Ba2SnSiS6 (space group C2) | WC | hole eff. mass (directional harmonic avg.): 1.332 m₀ | highest Γ-point phonon frequency of the simulation cell: 573.8 cm-1
In5AlAs6 (space group R3), neutral Al on the In site (site 1 of 3), calculated in a cell of 24 atoms | HSE06 | calculated largest Eg near the Fermi energy: 0.848 eV | calculated E_gap (HOMO-LUMO): 0.848 eV
SrAg2S2 (space group P-3m1), (0001) surface plane, 20.7 Å slab | HSE06 | ⟨dNN⟩: 2.696 Å | height difference between the highest and lowest nuclei in the film: 18.69 Å | shortest interatomic distance: 2.546 Å
InGa7AsSb7 (space group R3m), neutral Sb vacancy (site 1 of 7), calculated in a cell of 48 atoms | PBEsol | average outward movement of the atoms coordinating the defect site: -0.698 Å | displacement d_max of the most displaced host atom: 1.694 Å
RbMgIrCl6 (space group P312) | LDA | average electron effective mass: 3.46 m₀
MoVS3Te (space group P-6m2) | HISS | largest local magnetic moment (spin contribution): 1.257 μB
Hf3SnO8 (space group P2), substitutional vanadium on the Hf site (site 1 of 3), 1 in every 6 substituted | r2SCAN | a-axis length: 4.815 Å | lattice constant b: 5.701 Å | lattice parameter c: 5.191 Å | average distance from the dopant site to its 6 nearest neighbors: 1.976 Å | change in cell volume per atom: -2.333 %
ScSiTe3 (space group P-31m), nanosheet, 2 layers thick | r2SCAN+D3(BJ) | ionization potential: 5.62 eV